First-principles data

r2SCAN+rVV10 predicts that the reaction PH2C(CH3)3(g) → PHC(CH3)3* + H* (dissociative adsorption) at the two atoms of one dimer (bare Si and bare Si) on Si(001)-(2×1):H surface, apart from the reacting sites (2.36 nm² cell) (remark: not checked against measurements) has an adsorption energy before reaction (negative if bound) of -1.64 eV and an energy of reaction, from isolated reactants to product of -2.63 eV. HSE06-D3(BJ)//r2SCAN+rVV10 gives the reaction O-MoOCl3* + H2O → O-MoOCl2(OH)* + HCl (co-reactant's ligand exchange; following O-H* + MoOCl4 → O-MoOCl3* + HCl; the grafted Mo is bonded to one O of the surface) on alpha-cristobalite SiO2 (101) surface, single silanol coverage 4.9 /nm² (1.63 nm² cell) (remark: not checked against measurements) an adsorption energy before reaction (negative if bound) of -0.85 eV, a reaction energy ΔE, separated reactants → separated products of 0.31 eV, an E_rxn at the most stable site found (separated products vs. separated reactants) of -0.04 eV, a pre-desorption reaction energy, from separated reactants to adsorbed products of -0.22 eV and a desorption energy of the gas-phase product of 0.53 eV. RPBE//r2SCAN+rVV10 predicts that the etch step (*Ge)2(*GeCl)GeCl + H2O(g) → (*Ge)2GeCl(OH) + *GeHCl (H2O breaking the Ge-Ge dimer bond) on germanium (100) surface in the 2×1 reconstruction with one chlorine atom at each end of every dimer (1.28 nm² cell) (remark: not checked against measurements) has a reactant adsorption energy (negative if bound) of 0.22 eV, a ΔE_rxn from isolated reactants to product of 1.51 eV and a ΔE_rxn (separated reactants → product, best site found) of 1.24 eV. r2SCAN+rVV10 gives the ligand transfer F* + Al(CH3)3 → CH3* + AlF(CH3)2, which hands CH3 to a top Y atom (originally bonded to 8 F) on YF3 (010) surface (1.66 nm² cell) (remark: not checked against measurements) an adsorption energy before reaction (negative if bound) of -1.24 eV, an overall reaction energy, separated reactants to separated products of 0.80 eV, an energy of the adsorbed product state with respect to the separated reactants of -1.14 eV and a desorption energy of the volatile product of 1.94 eV. HSE06-D3(BJ)//r2SCAN+rVV10 with a ωB97M-V cluster correction predicts that the reaction SiCl2(g) → SiCl2* (addition to dangling bonds; the Si atom bridges the two sites) at the two atoms of one dimer (bare Ge and bare Ge) on Si(001)-(2×1):Cl surface, apart from the reacting sites (2.36 nm² cell) (remark: not checked against measurements; one of the step's bonds has already formed) has an adsorption energy before reaction (negative if bound) of -1.28 eV. ωB97M-V//r2SCAN+rVV10 predicts that the reaction O-GaEt2* + H2O → O-GaEt(OH)* + C2H6 (co-reactant's ligand exchange; following O-H* + GaEt3 → O-GaEt2* + C2H6; the grafted Ga is bonded to two O of the surface) on a-InGaZnO4 surface, OH coverage 6.9 nm⁻² (1.16 nm² cell) (remark: not checked against measurements; one patch of a glass that a learned potential made; other bonds change too) has an adsorption energy before reaction (negative if bound) of -0.83 eV. ωB97M-V//r2SCAN+rVV10 predicts that the etch step HF(g) → F (on 1 Hf) + H (on 1 O) (HF splitting its H-F bond, starting over Hf and O) on unmodified (-111) face of monoclinic-phase HfO2 (1.31 nm² cell) (remark: not checked against measurements) has an adsorption energy before reaction (negative if bound) of -0.30 eV and a reaction energy referenced to the separated reactants of -2.23 eV. rev-vdW-DF2//r2SCAN+rVV10 predicts that the reaction GeH4(g) → GeH3* + H* (dissociative adsorption) at the two atoms of one dimer (bare Si and bare Si) on bare Si(001)-2×1 surface with one C atom buried just below the reaction site (2.36 nm² cell) (remark: not checked against measurements) has an adsorption energy before reaction (negative if bound) of -0.39 eV and an energy of reaction, from isolated reactants to product of -2.33 eV. RPBE//r2SCAN+rVV10 predicts that the ligand transfer F* + BBr3 → Br* + BFBr2, which hands Br to a top Zn atom (originally bonded to 4 F and 1 O) on fluorinated wz-ZnO(10-10), 11.9 F nm⁻² (1.34 nm² cell) (remark: not checked against measurements; the surface is metastable, as it has a lower form) has an adsorption energy before reaction (negative if bound) of 0.03 eV, an overall reaction energy, separated reactants to separated products of -1.17 eV, an energy of the adsorbed product state with respect to the separated reactants of -0.97 eV and a desorption energy of the volatile product of -0.21 eV. ωB97M-V//r2SCAN+rVV10 predicts that the reaction NH3(g) + CH3* → NH2* + CH4(g) (exchange with a surface group; the molecule's H atom bonds to the surface group's C atom, and the rest of the molecule stays on the surface) at a surface Ga atom on otherwise H-passivated GaN(0001) slab in which one Al replaces the nearest like top-layer atom not bonded to the reactive site (H on three top atoms in four, a neighbouring Ga bears H, 1.05 nm² cell) (remark: not checked against measurements) has an adsorption energy before reaction (negative if bound) of -2.03 eV, a reaction energy ΔE, separated reactants → separated products of -0.77 eV and a pre-desorption reaction energy, from separated reactants to adsorbed products of -0.68 eV. rev-vdW-DF2//r2SCAN+rVV10 gives the reaction Si2H6(g) → SiH3* + SiH3* (dissociative adsorption) at the two atoms of one dimer (bare Si and bare Si) on Si(001)-2×1 with H background coverage around the reaction site and one Sb surface atom at the nearest like site not bonded to that site (no H on Sb, 2.36 nm² cell) (remark: not checked against measurements) an adsorption energy before reaction (negative if bound) of -0.46 eV and an energy of reaction, from isolated reactants to product of -2.51 eV. r2SCAN+rVV10 gives the ligand transfer F* + AlCl(CH3)2 → CH3* + AlFCl(CH3), which hands CH3 to a top Hf atom (originally bonded to 6 F) on amorphous-phase HfOF2 (1.39 nm² cell) (remark: not checked against measurements; one site of one small amorphous model) an adsorption energy before reaction (negative if bound) of -2.01 eV, an overall reaction energy, separated reactants to separated products of 0.40 eV, an energy of the adsorbed product state with respect to the separated reactants of -2.18 eV and a desorption energy of the volatile product of 2.58 eV. r2SCAN+rVV10 gives the etch step HBr(g) → Br (on 1 In) + H (on 1 As) (HBr splitting its H-Br bond, starting over In and As) on pristine InAs(110) surface (1.57 nm² cell) (remark: not checked against measurements) an adsorption energy before reaction (negative if bound) of -0.39 eV and a reaction energy referenced to the separated reactants of -1.43 eV. RPBE//r2SCAN+rVV10 predicts that the etch step (*N)ZrF3 + H2O(g) → *NH + ZrF3(OH)(g) (H2O breaking the last Zr-N back bond; once the site has reacted with 2 HF; Zr in place of the reacting Si atom; the site also has a dative bond to *NH2) on β-Si3N4(0001) slab capped with 6.0 NH2/nm² and 6.0 NH/nm² (1.50 nm² cell) (remark: not checked against measurements) has a reactant adsorption energy (negative if bound) of -0.03 eV, an overall reaction energy (isolated reactants to isolated products) of -0.14 eV, an energy change on forming the adsorbed products from the separated reactants of -0.37 eV and a desorption energy E_des of the volatile product of 0.23 eV. rev-vdW-DF2//r2SCAN+rVV10 gives the ligand transfer F* + TiCl4 → Cl* + TiFCl3, which hands Cl to a top Al atom (originally bonded to 5 F) on (01-12) surface of α-AlF3 at its pentacoordinate site (1.92 nm² cell) (remark: not checked against measurements) an adsorption energy before reaction (negative if bound) of -1.23 eV and an energy of the adsorbed product state with respect to the separated reactants of -0.18 eV. rev-vdW-DF2//r2SCAN+rVV10 gives the etch step NF3(g) → 2 F (each on 1 Zr) + F (on 2 Zr) + N (on 1 O), which forms NO, where the NO is held as a cation (NF3 breaking its N-F bond) on bare monoclinic ZrO2(-111) (1.33 nm² cell) (remark: not checked against measurements) an adsorption energy before reaction (negative if bound) of -0.33 eV and a reaction energy referenced to the separated reactants of -5.13 eV. HSE06-D3(BJ)//r2SCAN+rVV10 predicts that the reaction CBr4(g) → CBr3* + Br* (dissociative adsorption; CBr3 goes to the In atom and Br to the P atom) at the two atoms of one dimer (bare In and bare P) on clean mixed-dimer InP(001)-(2×4) surface (2.77 nm² cell) (remark: not checked against measurements) has an adsorption energy before reaction (negative if bound) of -0.83 eV, an energy of reaction, from isolated reactants to product of -1.54 eV and a reaction energy ΔE, separated reactants → product, at the most favorable site found of -2.99 eV.